{"compound": "hexagonal boron nitride", "system": "defect pair of a nitrogen-on-boron antisite defect and an interstitial hydrogen atom, at the experimental lattice constant, q = 0, point group Cs", "method": "r²SCAN", "length of the defect's H-N bond [Å]": 1.004, "H...N separation between the hydrogen of the defect and the closest acceptor it points towards [Å]": 2.013, "⟨d(N–N)⟩ over 2 N neighbors of the defect N [Å]": 1.418, "net spin magnetic moment [Bohr magnetons]": 1}